Calculated properties

When Ge (Fd-3m) substitutionally doped with 1.4×10²¹ cm⁻³ P (3.12 at.%) (periodic array of neutral dopants, at the undoped r2SCAN lattice, no spin-orbit coupling, conduction band edge taken at L) is calculated with DFT-r2SCAN (remark: the same calculation in HSE06 missed its lab check; the band edge that is followed isn't the host's outermost in this method), the calculated band-gap change ΔE_g for jellium electron doping of the pure host to the same carrier concentration is -0.012 eV.

We ran r²SCAN on r²SCAN+rVV10 geometries on 2H-WSe2 (P63/mmc) with Nb on 4.17% of the W sites (6.7×10²⁰ cm⁻³) (bulk layered crystal, periodic array of neutral dopants, at the undoped r2SCAN+rVV10 lattice, no spin-orbit coupling) (remark: the same calculation in HSE06 missed its lab check) and found that its calculated change in E_g on adding as many holes to the undoped host in jellium is 0.008 eV.

We ran LAK on r²SCAN geometries on 4H-SiC (P63mc) with N on 1.56% of the C sites (7.6×10²⁰ cm⁻³) (periodic array of neutral dopants, site beside 4 Si (quasi-cubic), at the undoped r2SCAN lattice, site symmetry 3m, no spin-orbit coupling) (remark: the same calculation in HSE06 missed its lab check; another form is close in energy, and other methods may prefer it) and found that its calculated band-gap change ΔE_g for jellium electron doping of the pure host to the same carrier concentration is -0.019 eV, its electron effective mass from the plasma frequency (undoped host in jellium, same n) is 0.432 m_0 and its unscreened plasma energy ħω_p of the undoped host at the same electron density in jellium is 1.55 eV.

We ran DFT-r2SCAN on heavily tellurium-doped InAs (F-43m, 1.1×10²¹ dopant atoms/cm³ on 6.25% of the arsenic sites) (periodic array of neutral dopants, at the undoped r2SCAN+rVV10 lattice, no spin-orbit coupling) (remark: the same calculation in HSE06 missed its lab check) and found that its calculated band-gap change ΔE_g for jellium electron doping of the pure host to the same carrier concentration is -0.015 eV.

We ran LAK on r²SCAN geometries on H-doped SnO₂ (P42/mnm, 1.04% of O sites substituted, 5.7×10²⁰ cm⁻³) (periodic array of neutral dopants, at the undoped r2SCAN lattice, no spin-orbit coupling) (remark: the same calculation in HSE06 missed its lab check) and found that its calculated band-gap change ΔE_g for jellium electron doping of the pure host to the same carrier concentration is -0.001 eV, its upward shift of the absorption onset energy (pristine host, same electron density, uniform neutralising background) is 0.991 eV, its electron effective mass from the plasma frequency (undoped host in jellium, same n) is 0.350 m_0 and its unscreened plasma energy ħω_p of the undoped host at the same electron density in jellium is 1.50 eV.

We ran DFT-r2SCAN on ZnO (hexagonal, P63mc) with 2.78% Al occupancy on the Zn site (1.2×10²¹ cm⁻³) (periodic array of neutral dopants, at the undoped r2SCAN lattice, no spin-orbit coupling) (remark: the same calculation in HSE06 missed its lab check) and found that its calculated band-gap change ΔE_g for jellium electron doping of the pure host to the same carrier concentration is -0.025 eV, its upward shift of the absorption onset energy (pristine host, same electron density, uniform neutralising background) is 1.335 eV, its electron effective mass from the plasma frequency (undoped host in jellium, same n) is 0.469 m_0 and its unscreened plasma energy ħω_p of the undoped host at the same electron density in jellium is 1.86 eV.

We ran LAK on r²SCAN geometries on InAs (F-43m) with Cd replacing 1.56% of the In atoms (2.8×10²⁰ cm⁻³) (periodic array of neutral dopants, at the undoped r2SCAN+rVV10 lattice, no spin-orbit coupling) (remark: the same calculation in HSE06 missed its lab check) and found that its calculated change in E_g on adding as many holes to the undoped host in jellium is 0.002 eV, its increase in the absorption threshold energy on adding the same number of holes to the undoped host in jellium is 0.242 eV, its conductivity effective mass of the undoped host with an equal hole concentration in jellium is 0.484 m_0 and its unscreened plasmon energy of the undoped host at matched hole density in a homogeneous neutralizing background is 0.890 eV.

When 2H-WS₂ (P63/mmc) with a substitutional Ta_W density of 3.7×10²⁰ cm⁻³ (2% of the W sublattice) (bulk layered crystal, periodic array of neutral dopants, at the undoped r2SCAN+rVV10 lattice, no spin-orbit coupling) is calculated with TASK on r²SCAN+rVV10 geometries (remark: the same calculation in HSE06 missed its lab check), the calculated change in E_g on adding as many holes to the undoped host in jellium is 0.003 eV, the conductivity effective mass of the undoped host with an equal hole concentration in jellium is 0.686 m_0 and the unscreened plasmon energy of the undoped host at matched hole density in a homogeneous neutralizing background is 0.859 eV.

When GaAs (F-43m) with Si replacing 3.7% of the Ga atoms (8.1×10²⁰ cm⁻³) (periodic array of neutral dopants, at the undoped r2SCAN lattice, no spin-orbit coupling) is calculated with DFT-r2SCAN (remark: the same calculation in HSE06 missed its lab check), the calculated band-gap change ΔE_g for jellium electron doping of the pure host to the same carrier concentration is -0.005 eV.

We ran TASK on r²SCAN geometries on R3m InGaZnO₄ with 11.1% of the In atoms replaced by Ge (1.4×10²¹ cm⁻³) (crystal with Ga and Zn in separate layers, periodic array of neutral dopants, at the undoped r2SCAN lattice, no spin-orbit coupling) (remark: the same calculation in HSE06 missed its lab check) and found that its calculated band-gap change ΔE_g for jellium electron doping of the pure host to the same carrier concentration is -0.034 eV, its upward shift of the absorption onset energy (pristine host, same electron density, uniform neutralising background) is 1.243 eV, its electron effective mass from the plasma frequency (undoped host in jellium, same n) is 0.473 m_0 and its unscreened plasma energy ħω_p of the undoped host at the same electron density in jellium is 1.99 eV.

We ran HSE06 on r²SCAN geometries on SiC (polytype 3C, space group F-43m, dopant B, C-site dopant occupancy 6.25%, concentration 3.0×10²¹ cm⁻³) (periodic array of neutral dopants, at the undoped r2SCAN lattice, no spin-orbit coupling) (remark: this method missed its lab check) and found that its calculated change in E_g on adding as many holes to the undoped host in jellium is -0.011 eV, its conductivity effective mass of the undoped host with an equal hole concentration in jellium is 0.692 m_0 and its unscreened plasmon energy of the undoped host at matched hole density in a homogeneous neutralizing background is 2.46 eV.

When 3C-SiC (F-43m) with As on 3.7% of the C sites (1.8×10²¹ cm⁻³) (periodic array of neutral dopants, at the undoped r2SCAN lattice, no spin-orbit coupling) is calculated with DFT-r2SCAN (remark: the same calculation in HSE06 missed its lab check), the calculated band-gap change ΔE_g for jellium electron doping of the pure host to the same carrier concentration is -0.016 eV, the electron effective mass from the plasma frequency (undoped host in jellium, same n) is 0.380 m_0 and the unscreened plasma energy ħω_p of the undoped host at the same electron density in jellium is 2.55 eV.